According to r2SCAN+rVV10, Ca5YWO7F5 (space group P1) has a rigidity modulus of 54 GPa and a Young's modulus (Y) of 139 GPa. At the DFT-r2SCAN level, Hf₂Ti₁₀Mo₄N₁₅ (space group I4/mmm, #139) shows a compression modulus of 301 GPa.